## diamond cubic Si, interstitial scandium (Scᵢ), charge +1, spin 1, about C3v symmetry, nucleus: Si with 4 Si at 2.34 to 2.45 Å and 1 Sc at 2.82 Å, 2.82 Å from the atom with the most spin, mean of 3 alike
DD-PBE0 on HSE06 geometries results
remark: the ground state is unsure; the isotropic part lacks core polarization
isotropic ²⁹Si hyperfine coupling a: -1.10 MHz
axial ²⁹Si hyperfine coupling b (A∥ = a + 2b): -4.38 MHz